lead mercury telluride (Pb3Hg2Te5) (R-3m, no. 166) was studied in PET-MAD-S 1.6 (machine-learned potential), where its atomic volume equals 32.4 Å³/atom.
Within rSCAN, strontium barium titanium oxide (SrBa3Ti4O12) (Amm2, no. 38) (remark: doubtful: it includes the strain energy of another functional's geometry) is found to have an E_f of -3.47 eV atom⁻¹.
Within SevenNet-l3i5 (machine-learned potential), yttrium titanium oxide (Y3TiO) (Pm-3m, no. 221) (remark: without LO-TO splitting) is found to have an ω_max(Γ) of 297 cm^-1.
Within BEEF-vdW, Hf3 S5 Te1 (P3m1, no. 156) is found to have an atomic volume of 25.6 Å³/atom.
Within rev-vdW-DF2, S2 Se1 Te1 W2 (P3m1, no. 156) (biaxially strained by -1% in the (0001) plane) is found to have an atomic volume of 19.9 Å³/atom.
La2CuN3 (Immm) was studied in MACE-MPA-0 (machine-learned potential), where its atomic volume equals 15.1 Å³/atom.
C2 Ge3 Si3 Ta2 (R3m, no. 160) was studied in PET-MAD-S 1.6 (machine-learned potential), where its E_f equals 0.38 eV atom⁻¹.
lanthanum manganese aluminum selenide (La2MnAlSe6) (Fm-3m, no. 225) was studied in r²SCAN, where its atomic volume equals 23.9 Å³/atom.
F2 O6 P2 Si1 (P-3, no. 147) (biaxially strained by +0.75% in the (0001) plane) was studied in HSE06+D3, where its m_e* equals 0.54 mₑ.
Within SevenNet-l3i5 (machine-learned potential), CoNiPt2 (P-6m2) is found to have a B_0 of 212 GPa.
Within PET-OMat-S (machine-learned potential), the Ru-Ni-Al compound RuNiAl2 (P4/mmm, no. 123) (biaxially strained by +3% in the (100) plane) is found to have an E_strain of 23.18 meV atom⁻¹ and a mean in-plane normal stress in the tension-positive convention of 9.035 GPa.
Within r²SCAN, yttrium barium gold oxide (YBa2Au3O6) (P4/mmm, no. 123) is found to have a ρ_calc of 8.255 g/cm³, a mean nearest-neighbour (NN) spacing of 2.229 Å, an a of 4.102 Å, a unit-cell edge length c of 12.55 Å and a mean distance between the Au site and its first-shell neighbors of 2.049 Å.
Within AM05, beryllium zinc telluride (BeZnTe2) (Pna21, no. 33) (remark: doubtful: it includes the strain energy of another functional's geometry) is found to have an E_f of -0.36 eV atom⁻¹.
Within PBEsol, Y4PSe2S (P2/m) is found to have an atomic volume of 22.2 Å³/atom.
Within Tersoff (force field), Ge3Si (P21/m) (-1% biaxial strain in the (001) plane) (remark: without LO-TO splitting) is found to have an ω_max(Γ) of 505 cm^-1.
Within rev-vdW-DF2, barium silver zinc silicide (BaAg2ZnSi) (Imm2, no. 44) (remark: doubtful: it includes the strain energy of another functional's geometry) is found to have an E_f of -0.18 eV atom⁻¹.
the Nb-Ir-Pb compound NbIrPb (F-43m, no. 216) was studied in PBEsol, where its m_e* equals 0.23 mₑ.
Within LDA, the Ti-In-Ga compound Ti5In4Ga (P4/mmm, no. 123) (under uniaxial strain of +3% in the [110] direction) is found to have an electronic density of states near the Fermi level (within about 0.2 eV) of 0.883 states/eV per atom.
WFeIr6 (P4/mmm) was studied in HSE06, where its electronic density of states near the Fermi level (within about 0.4 eV) equals 0.415 states/eV per atom and its maximum local spin moment equals 3.759 Bohr magnetons.
Within PBEsol, scandium copper nickel germanide (ScCuNiGe2) (I-4m2, no. 119) is found to have an electronic density of states near the Fermi level (within about 0.2 eV) of 0.417 states/eV per atom.
manganese aluminum silicide (MnAlSi) (P4/nmm, no. 129) was studied in r²SCAN, where its calculated bandgap equals 0.00 eV.
Ba1 C1 F2 Mn1 O3 (P63/m, no. 176) (collinear AFM, moments changing sign from one (0001) plane to the next) was studied in LDA, where its magnetic moment equals 0.00 μ_B/atom.
Within r2SCAN+D3(BJ), TeI4 (I41/amd) (-1.2% biaxial strain in the (001) plane) is found to have an atomic volume of 42.0 Å³/atom.
the Hf-Ti-Nb-Sn compound HfTiNbSn (P4mm, no. 99) (biaxially strained by +0.8% in the (001) plane) was studied in HISS, where its atomic volume equals 19.5 Å³/atom.